DFT results

formula, symmetry, system, method, remark, result
ScHf3C2Se2, "P3m1, #156", at the lattice parameters of ScHf3C2S2, DFT (PBEsol), -, "near-Fermi-level density of states (DOS, window half-width ≈ 0.2 eV) 0.295 states/eV per atom"
Y3Tl, "Pm-3m, #221", ε_biax = +0.75% in the (111) plane, r2SCAN meta-GGA, -, "near-Fermi-level density of states (DOS, window half-width ≈ 0.2 eV) 1.516 states/eV per atom; mean Fermi velocity ⟨v_F⟩ 2.259 10⁵ m/s; strain-induced change in total energy 1.061 meV per atom; average in-plane normal stress (+ tensile, − compressive) 0.698 GPa"
TaTi2Se4Te2, "P3m1, #156", +2% biaxial (0001) strain at constant perpendicular cell length, r2SCAN+D3(BJ), "doubtful: the average over energy may be far from the value at the Fermi level itself, and can even change the other way", "near-Fermi-level density of states (DOS, window half-width ≈ 0.2 eV) 0.742 states/eV per atom"
Ba6MgPbO2, "Fm-3m, #225", ε_biax = +2% in the (001) plane, MS0, -, "near-Fermi-level density of states (DOS, window half-width ≈ 0.2 eV) 0.859 states/eV per atom"
HfTi2Ga4, "Immm, #71", -, DFT (PBEsol), -, "near-Fermi-level density of states (DOS, window half-width ≈ 0.2 eV) 0.463 states/eV per atom"
Na2Hg2CaBi2, "R-3m, #166", -, vdW-DF-C09, -, "near-Fermi-level density of states (DOS, window half-width ≈ 0.2 eV) 0.326 states/eV per atom; c11 43.75 GPa; c12 48.76 GPa; c13 17.97 GPa; c33 44.35 GPa; c44 10.72 GPa"
Cu2InSn, "Cmmm, #65", -, DFT-LDA, -, "near-Fermi-level density of states (DOS, window half-width ≈ 0.2 eV) 0.339 states/eV per atom; mean Fermi velocity ⟨v_F⟩ 10.58 10⁵ m/s"
Mn2V2Cr3Ru, Pmmm, -, DFT-LDA, -, "near-Fermi-level density of states (DOS, window half-width ≈ 0.2 eV) 1.026 states/eV per atom; spin polarization near the Fermi level 31.31 %; largest single-site spin moment (m_max) 1.717 μB"
FeCo3N, "Pm-3m, #221", "uniaxial strain ∥ [110]: +2.4%, transverse dimensions constant", DFT (PBEsol), -, "near-Fermi-level density of states (DOS, window half-width ≈ 0.2 eV) 0.814 states/eV per atom; spin polarization near the Fermi level -69.47 %; largest single-site spin moment (m_max) 3.052 μB; MAE (positive for easy axis) 0.007 meV per atom; E_MCA/V (easy axis positive) 0.116 MJ/m³; local orbital moment on the most magnetic species 0.080 μB"
Mo4AuGeC2, "P-6m2, #187", -, DFT-LDA, -, "near-Fermi-level density of states (DOS, window half-width ≈ 0.2 eV) 0.563 states/eV per atom"
ZrTi3Co2Pb2, Pm, -, DFT-LDA, -, "near-Fermi-level density of states (DOS, window half-width ≈ 0.2 eV) 0.879 states/eV per atom"
Ba2ZnAg3Sn4, "P-4m2, #115", at the lattice parameters of Ba2MgAg3Sn4, optB88-vdW, -, "near-Fermi-level density of states (DOS, window half-width ≈ 0.2 eV) 0.437 states/eV per atom"
Rh2NiCuAl4, "Amm2, #38", -, DFT-LDA, -, "near-Fermi-level density of states (DOS, window half-width ≈ 0.2 eV) 0.384 states/eV per atom"
GeSbS, "C2/m, #12", -, rev-vdW-DF2, -, "near-Fermi-level density of states (DOS, window half-width ≈ 0.2 eV) 0.192 states/eV per atom"
Hf4Mo, "C2/m, #12", -, mBEEF, -, "near-Fermi-level density of states (DOS, window half-width ≈ 0.2 eV) 0.993 states/eV per atom"
ordered Sr2.5Ca0.5Li2, "P4/mmm, #123", at the lattice parameters of Sr5CaMg4, r2SCAN meta-GGA, -, "near-Fermi-level density of states (DOS, window half-width ≈ 0.2 eV) 0.983 states/eV per atom"